Simulation summary

Cu$_3$P (space group No. 182)
functional: LDA (VWN)
density of states N(E) averaged over approximately E$_F$ ± 0.2 eV: 0.374 states/eV per atom

TaS2 (space group R-3m), +4.5% shear strain between [11-20] and [1-100]
functional: HSE06+D3(BJ)
remark: doubtful: the k-mesh, or the interpolation on it, may be too coarse
density of states N(E) averaged over approximately E$_F$ ± 0.2 eV: 0.393 states/eV per atom

Gd$_3$ScO (space group No. 221), +2.4% biaxial strain in (001), no Poisson relaxation
functional: PBEsol+SOC
remark: not the ground state
density of states N(E) averaged over approximately E$_F$ ± 0.2 eV: 1.185 states/eV per atom
largest local spin magnetic moment μ$_{spin}$: 6.829 μ_B
magnitude of the largest atomic orbital magnetic moment: 0.060 μ_B

ordered Mg$_{0.5}$Zn$_{0.5}$Ag (space group No. 225)
functional: DFT-PBEsol
density of states N(E) averaged over approximately E$_F$ ± 0.2 eV: 0.257 states/eV per atom
Fermi-surface average of v$_F$: 13.53 10⁵ m/s
Voigt–Reuss–Hill shear modulus: 28.04 GPa
isotropic Young's modulus in the Voigt–Reuss–Hill (VRH) scheme: 76.37 GPa
C11: 102.5 GPa
C12: 86.85 GPa

RuNi2Al3 (space group P4/mmm)
functional: DFT-r2SCAN
density of states N(E) averaged over approximately E$_F$ ± 0.2 eV: 0.347 states/eV per atom
Voigt–Reuss–Hill shear modulus: 108.4 GPa
isotropic Young's modulus in the Voigt–Reuss–Hill (VRH) scheme: 272.6 GPa
C11: 286.9 GPa
C12: 147.1 GPa
C13: 118.8 GPa

TiGeSi (space group No. 123), using the WGeSi cell parameters
functional: DFT-r2SCAN
density of states N(E) averaged over approximately E$_F$ ± 0.2 eV: 0.778 states/eV per atom
unscreened plasma energy averaged over polarisation directions: 5.798 eV
bare in-plane plasma frequency ω$_p$,ab: 6.072 eV
c-axis unscreened plasma energy: 5.207 eV
mean ρ$_0$ × λ over crystal directions: 8.358 10⁻¹⁶ Ω m²
in-plane ρλ product: 7.516 10⁻¹⁶ Ω m²

La4Ag3Zn (space group P4/mmm), at 8 GPa
functional: rev-vdW-DF2
density of states N(E) averaged over approximately E$_F$ ± 0.2 eV: 0.996 states/eV per atom

HfPtPd$_2$ (space group No. 139)
functional: DFT-r2SCAN
density of states N(E) averaged over approximately E$_F$ ± 0.2 eV: 0.355 states/eV per atom
Fermi-surface average of v$_F$: 5.194 10⁵ m/s
unscreened plasma energy averaged over polarisation directions: 4.413 eV
bare in-plane plasma frequency ω$_p$,ab: 3.956 eV
c-axis unscreened plasma energy: 5.209 eV
mean ρ$_0$ × λ over crystal directions: 16.27 10⁻¹⁶ Ω m²

Pd5GeSi4 (space group P4/mmm)
functional: TM
remark: doubtful
density of states N(E) averaged over approximately E$_F$ ± 0.2 eV: 0.360 states/eV per atom

MoTeS$_4$ (space group No. 10)
functional: optB88-vdW
density of states N(E) averaged over approximately E$_F$ ± 0.2 eV: 0.378 states/eV per atom
spin polarisation near the Fermi level: 46.13 %
largest local spin magnetic moment μ$_{spin}$: 1.681 μ_B

ordered Sn$_{0.25}$Si$_{0.25}$Ge$_{0.5}$ (space group No. 156), under 3 GPa pressure
functional: DFT-PBEsol
density of states N(E) averaged over approximately E$_F$ ± 0.2 eV: 0.115 states/eV per atom

ordered Ba$_{0.5}$Ca$_{0.5}$ZnPb (space group No. 164)
functional: AM05
density of states N(E) averaged over approximately E$_F$ ± 0.2 eV: 0.256 states/eV per atom

VIr$_2$Zn (space group No. 123), +1% equibiaxial strain in (001)
functional: r2SCAN+rVV10
density of states N(E) averaged over approximately E$_F$ ± 0.2 eV: 0.734 states/eV per atom
Fermi-surface average of v$_F$: 4.857 10⁵ m/s

ZrPdAuSn (space group F-43m)
functional: MS2
density of states N(E) averaged over approximately E$_F$ ± 0.2 eV: 0.371 states/eV per atom
Fermi-surface average of v$_F$: 6.552 10⁵ m/s

Mg3Au2Cu (space group Cmmm)
functional: mBEEF
density of states N(E) averaged over approximately E$_F$ ± 0.2 eV: 0.260 states/eV per atom

ordered Ti$_{0.75}$Zr$_{0.25}$ (space group No. 65), using the Sc$_3$Zr cell parameters
functional: LDA (VWN)
density of states N(E) averaged over approximately E$_F$ ± 0.2 eV: 2.433 states/eV per atom
Fermi-surface average of v$_F$: 2.427 10⁵ m/s
largest local spin magnetic moment μ$_{spin}$: 0.000 μ_B

Zr$_3$Ti$_2$Zn (space group No. 123)
functional: LDA (VWN)
density of states N(E) averaged over approximately E$_F$ ± 0.2 eV: 1.461 states/eV per atom

NaRuO$_3$ (space group No. 11)
functional: DFT-r2SCAN
density of states N(E) averaged over approximately E$_F$ ± 0.2 eV: 0.306 states/eV per atom
spin polarisation near the Fermi level: 99.99 %
largest local spin magnetic moment μ$_{spin}$: 0.489 μ_B

AgCuS (space group No. 194)
functional: SCAN
density of states N(E) averaged over approximately E$_F$ ± 0.2 eV: 0.039 states/eV per atom

MgYScPt$_2$ (space group No. 119)
functional: DFT-HSE06
density of states N(E) averaged over approximately E$_F$ ± 0.2 eV: 0.510 states/eV per atom

ZrMoN (space group No. 129), uniaxially strained by -1% along [110]
functional: SCAN
density of states N(E) averaged over approximately E$_F$ ± 0.2 eV: 0.391 states/eV per atom

Sc$_4$Zn$_3$Ga (space group No. 166)
functional: DFT-HSE06
density of states N(E) averaged over approximately E$_F$ ± 0.2 eV: 0.560 states/eV per atom

Hf$_4$C$_2$AsTe (space group No. 187)
functional: DFT-PBEsol
density of states N(E) averaged over approximately E$_F$ ± 0.2 eV: 0.296 states/eV per atom
Voigt–Reuss–Hill shear modulus: 113.0 GPa
isotropic Young's modulus in the Voigt–Reuss–Hill (VRH) scheme: 277.3 GPa
C11: 285.5 GPa
C12: 90.94 GPa
C13: 114.6 GPa

Y5Ag (space group P4/mmm)
functional: DFT-HSE06
density of states N(E) averaged over approximately E$_F$ ± 0.2 eV: 1.311 states/eV per atom

ZrNbN$_2$ (space group No. 123)
functional: DFT-PBEsol
density of states N(E) averaged over approximately E$_F$ ± 0.2 eV: 0.437 states/eV per atom
Fermi-surface average of v$_F$: 8.522 10⁵ m/s

Si$_5$C$_3$ (space group No. 160), uniaxially strained by +2% along [0001]
functional: DFT-r2SCAN
density of states N(E) averaged over approximately E$_F$ ± 0.2 eV: 0.163 states/eV per atom
uniaxial stress σ (positive in tension): 8.226 GPa

Cd2SnPbPBi3 (space group P1), on the lattice of Cd2SnPbPSb3
functional: DFT-r2SCAN
remark: doubtful: the cells may differ in a second way, such as a distortion that only some of them made, so their differences needn't come from the stated change
density of states N(E) averaged over approximately E$_F$ ± 0.2 eV: 0.062 states/eV per atom

Hf$_2$BiN (space group No. 194)
functional: DFT-PBEsol
density of states N(E) averaged over approximately E$_F$ ± 0.2 eV: 0.485 states/eV per atom
Voigt–Reuss–Hill shear modulus: 51.60 GPa
isotropic Young's modulus in the Voigt–Reuss–Hill (VRH) scheme: 138.8 GPa
C11: 195.8 GPa
C12: 144.3 GPa
C13: 107.5 GPa

PtCoO$_2$ delafossite
functional: WC
remark: doubtful: the average over energy may be far from the value at the Fermi level itself, and can even change the other way
density of states N(E) averaged over approximately E$_F$ ± 0.2 eV: 0.177 states/eV per atom

Y$_2$AlSi$_2$ (space group No. 71), -0.5% equibiaxial strain in (001)
functional: DFT-r2SCAN
density of states N(E) averaged over approximately E$_F$ ± 0.2 eV: 0.447 states/eV per atom
strain energy: 0.602 meV/atom
average in-plane stress (σ$_{xx}$ + σ$_{yy}$)/2 (tensile > 0): -0.924 GPa

Zr$_3$AgZn$_2$ (space group No. 123)
functional: DFT-PBEsol
density of states N(E) averaged over approximately E$_F$ ± 0.2 eV: 0.770 states/eV per atom
unscreened plasma energy averaged over polarisation directions: 4.010 eV
bare in-plane plasma frequency ω$_p$,ab: 4.209 eV
c-axis unscreened plasma energy: 3.580 eV
mean ρ$_0$ × λ over crystal directions: 14.21 10⁻¹⁶ Ω m²
in-plane ρλ product: 12.27 10⁻¹⁶ Ω m²

CaPtPb$_2$O$_6$ (space group No. 65), under 7.5 GPa pressure
functional: DFT-r2SCAN
density of states N(E) averaged over approximately E$_F$ ± 0.2 eV: 0.120 states/eV per atom